Computed values

Be3O4Ra (No. 190); r2SCAN meta-GGA; average Bader volume of Ra 25.4 Å^3; average Bader volume of Be 1.5 Å^3; average Bader volume of O 14.9 Å^3
Au6MnPt (No. 12); r2SCAN meta-GGA; average Bader volume of Mn 11.0 Å^3; average Bader volume of Pt 17.5 Å^3; average Bader volume of Au 17.8 Å^3
Na4NpS8Y3 (No. 166); r2SCAN meta-GGA; average Bader volume of Na 9.4 Å^3; average Bader volume of Y 14.5 Å^3; average Bader volume of Np 20.6 Å^3; average Bader volume of S 33.3 Å^3
Ga2Te6Zn3 (No. 5); r2SCAN+rVV10; average Bader volume of Zn 17.0 Å^3; average Bader volume of Ga 18.1 Å^3; average Bader volume of Te 39.3 Å^3
CuTa2O6 (P-1); r2SCAN+U; average Bader volume of Cu 10.6 Å^3; average Bader volume of Ta 9.6 Å^3; average Bader volume of O 13.7 Å^3
alpha-polonium; r2SCAN+rVV10; average Bader volume of Po 36.5 Å^3
SmPdSi (Pnma); r2SCAN meta-GGA; average Bader volume of Sm 18.0 Å^3; average Bader volume of Pd 21.4 Å^3; average Bader volume of Si 19.4 Å^3
AlAtS (No. 29); r2SCAN+rVV10; average Bader volume of Al 6.0 Å^3; average Bader volume of S 33.5 Å^3; average Bader volume of At 56.2 Å^3